At the r2SCAN+rVV10 level, the reaction O-H* + MoO2Cl2 → O-MoO2Cl* + HCl at a full inhibitor layer of butylphosphonic acid (bound by BuPO3H2 + OH* → PC4H10O3* + H2O; 3.4 per nm²), less one molecule per cell, on amorphous SiO2 surface with an OH density of 4.1 nm⁻² (1.45 nm² cell) (remark: not checked against measurements; one patch of a glass that a learned potential made; the separated products may be too high; the slab has a lower form) shows a reaction energy between isolated reactants and isolated products of -0.21 eV. According to RPBE//rev-vdW-DF2, the reaction NH3* → NH2* + H* on Ru(0001) precovered with 2.0 tmm per nm² (1.02 nm² cell, tmm: trimethylenemethane) (remark: not checked against measurements) has an energy change of the surface reaction, each species adsorbed on its own of -0.17 eV. At the RPBE//rev-vdW-DF2 level, MoOBr3(a) → MoOBr2(a) + Br(a) on the Mo(110) facet (remark: this method puts whole depositions too far uphill) shows an energy change of the surface reaction, each species adsorbed on its own of -0.14 eV. According to r2SCAN+rVV10//rev-vdW-DF2, the reaction Ir(Me-amd)* + H* → Ir* + HMe-amd* on Ir(111) (HMe-amd: N,N'-dimethylacetamidine, Me-amd: N,N'-dimethylacetamidinate) (remark: this method puts whole depositions too far uphill) has an energy change of the surface reaction, each species adsorbed on its own of 0.39 eV. At the optB88-vdW//r2SCAN+rVV10 level, the reaction [CHO2]* + HfCp(NMe2)3 → NMe2* + [CHO2]Hf(C5H5)(NMe2)2* (HfCp(NMe2)3 = (cyclopentadienyl)tris(dimethylamido)hafnium) at a full inhibitor layer of HCOOH (bound by HCOOH → CHO2* + ½ H2; 7.4 per nm²), less one molecule per cell, on clean W(110) (1.48 nm² cell) (remark: not checked against measurements) shows a reaction energy from the separated reactants to the adsorbed products of -0.45 eV. At the rev-vdW-DF2 level, the splitting of surface-bound Ta(NH2)I2 into surface-bound TaI2 and NH2 on the nitrogen-terminated (10-11) face of the epsilon phase of TaN (remark: this method puts whole depositions too far uphill) shows an energy change of the surface reaction, each species adsorbed on its own of -0.45 eV. At the ωB97M-V//r2SCAN+rVV10 level, the reaction O-H* + MoO2(acac)2 → O-MoO(OH)(acac)2* (MoO2(acac)2 = bis(acetylacetonato)dioxomolybdenum) on OH- and NH-terminated β-Si3N4(0001) (6.0 OH/nm², 6.0 NH/nm²) (1.50 nm² cell) (remark: not checked against measurements; the slab has a lower form) shows a reaction energy from the separated reactants to the adsorbed products of -0.58 eV. At the optB88-vdW//rev-vdW-DF2 level, the reaction AlH3Cl(a) → AlH3(a) + Cl(a) on Al-terminated γ-TiAl(110) (remark: this method puts whole depositions too far uphill; a bond is so stretched that an adsorbate may be little more than its pieces) shows an energy change of the surface reaction, each species adsorbed on its own of 0.62 eV.